Simulation summary

Compound	Case	Theory	Remark	Result
amorphous In2O3	Pd on In's site, mean over sites, Fermi level at the valence band's top, against fcc Pd and tetragonal In	r2SCAN	the same calculation in HSE06 failed its lab check; a learned potential made the glass; only 3 of 6 sites gave a value	defect formation energy (q = -2) 7.79 eV
amorphous TiO2	interstitial Br, mean over sites, Fermi level at the valence band's top, against solid Br2	r2SCAN	the same calculation in HSE06 failed its lab check; a learned potential made the glass	defect formation energy (q = +1) 0.29 eV; defect formation energy (q = 0) 2.57 eV; defect formation energy (q = -1) 3.71 eV
silicon-oxygen glass (33.3 at.% Si and 66.7 at.% O)	selenium-on-silicon substitution, mean over defect sites, Fermi level at the valence band maximum, referenced to elemental Si and trigonal Se	r2SCAN	the same calculation in HSE06 failed its lab check; a learned potential made the glass	defect formation energy (q = +2) 7.98 eV; defect formation energy (q = +1) 7.76 eV; defect formation energy (q = 0) 8.34 eV; defect formation energy (q = -1) 12.94 eV
zirconium-aluminum-oxygen glass (18.2 at.% Zr, 18.2 at.% Al and 63.6 at.% O)	nitrogen-on-oxygen substitution, avg. over sites, EF = 0 at the VBM, N2 and O2 molecule references	r2SCAN	the same calculation in HSE06 failed its lab check; a learned potential made the glass	defect formation energy (q = +1) 3.94 eV; defect formation energy (q = 0) 5.38 eV; defect formation energy (q = -1) 6.52 eV